Crystal & Case & Theory & Remark & Core-level Zr 3d5/2 binding energy (from the vacuum level of the adsorbate-free surface, calibrated to one measured line) [eV] \\
\hline
bare, unpassivated ($\bar{1}$11) surface of the monoclinic polymorph of ZrO$_{2}$ & surface Zr atom (bonded to 6 O, and to Se of the adsorbate; 0.8 Å below the adsorbate-free surface's top heavy atom; one of 2 alike) beside reacted H2Se (split into HSe (on Zr) and H (on O)), coverage 0.75 per nm² & r2SCAN ΔSCF on r2SCAN+rVV10 geometries & its lab check passed, but had no case like this; its calibration, in a metal, may not carry over; other products may be lower; less sure for a transition metal in a compound & 186.49 \\